Simulation summary

gaseous RhCl(PF3), name: chloro(trifluorophosphine)rhodium / binary-encounter-Bethe (BEB) theory on Hartree-Fock orbitals with an ωB97M-V threshold (remark: not checked against measurements; Hartree-Fock's electronic state may differ from DFT's; a ground state's spin is unsure) / total ionization cross section at an incident electron energy of 10 eV 0.0351 Å² / total ionization cross section at an incident electron energy of 12 eV 0.539 Å² / total ionization cross section at an incident electron energy of 15 eV 1.82 Å² / total ionization cross section at an incident electron energy of 20 eV 4.08 Å² / total ionization cross section at an incident electron energy of 30 eV 7.84 Å² / total ionization cross section at an incident electron energy of 50 eV 11.5 Å²
gaseous Se(SH), name: (sulfanyl)selenium / binary-encounter-Bethe (BEB) theory on Hartree-Fock orbitals with an ωB97M-V threshold (remark: not checked against measurements) / total ionization cross section at an incident electron energy of 10 eV 0.131 Å² / total ionization cross section at an incident electron energy of 12 eV 0.816 Å² / total ionization cross section at an incident electron energy of 15 eV 2.11 Å² / total ionization cross section at an incident electron energy of 20 eV 4.16 Å² / total ionization cross section at an incident electron energy of 30 eV 6.54 Å² / total ionization cross section at an incident electron energy of 50 eV 8.07 Å²